Within HSE06, a Ga dangling bond (backed by two As and one O) with Ge in place of the Ga near the interface of Al2O3 on cation-terminated In0.5Ga0.5As(001) (depth 0.4 Å in In₀.₅Ga₀.₅As from interface 1, upper cation-terminated In₀.₅Ga₀.₅As(001)/Al₂O₃ interface) (remark: one site in one model; shallow levels aren't counted) is found to have a stable charge state for E_F from E_V to E_C in In₀.₅Ga₀.₅As of 0.00 e.